crystal	space group	system	functional	result
Pd3Ni(001) slab	#15	6.6 Å film	LDA	DOS within ~0.2 eV of E_F 1.914 states/eV per atom; spin polarization around the Fermi energy -62.41 %; highest spin magnetic moment among all atomic sites 0.957 Bohr magnetons
CdZnSe2(11-20) slab	#156	4.1 Å film	LDA	valence band maximum below the vacuum level 6.13 eV